{"formula": "sodium barium lead antimonide (Na₂BaPbSb₂)", "sg": "No. 26", "case": "121Sb Mössbauer parameters", "xc": "r2SCAN+rVV10", "site-averaged isomer shift δIS (rel. to InSb) [mm/s]": 0.21}
{"formula": "Ag2PSe4", "sg": "Cmcm", "xc": "r²SCAN", "44 component of the elastic stiffness tensor in Voigt notation [GPa]": 9.0, "55 component of the elastic stiffness tensor in Voigt notation [GPa]": 6.5, "66 component of the elastic stiffness tensor in Voigt notation [GPa]": 9.4}